With rev-vdW-DF2, we obtain for the reaction CH3OH* → CH3* + OH* on Ru(0001) precovered with 1.3 hfac per nm² (1.59 nm² cell, hfac: hexafluoroacetylacetonate) (remark: the barrier may be too high, as the path starts above the reactants' lowest state) a r(C···O) of the scissile bond in the transition structure of 2.15 Å, a TS imaginary mode frequency with a frozen slab (absolute value) of 455 cm-1, a q_Bader(ads) at the TS of -0.17 e and a zero-point energy correction to the forward activation energy of -0.17 eV.